Simulation summary

| Compound | Space group | System | Theory | Remark | ³¹P principal hyperfine coupling constant (smallest in magnitude) [MHz] | Intermediate-magnitude principal value of the ³¹P hyperfine tensor [MHz] | ³¹P principal hyperfine coupling constant (largest in magnitude) [MHz] |
|---|---|---|---|---|---|---|---|
| cubic InP | F$\bar{4}$3m | P self-interstitial, charge +2, spin 1/2, about C3v symmetry, nucleus: P with 4 In at 2.56 to 2.57 Å, 3.19 Å from the atom with the most spin | HSE06 | this charge is never the stable one; the isotropic part lacks core polarization | 71.5 | 71.5 | 81.6 |
| β-Si3N4 | P63/m | P on Si's site next to P on Si's site, charge -1, spin 1/2, about C1 symmetry, nucleus: P with 4 N at 1.54 to 1.70 Å, part of the defect, 4.57 Å from the atom with the most spin | HSE06 | this charge is never the stable one; the isotropic part lacks core polarization | 0.31 | -0.40 | -0.59 |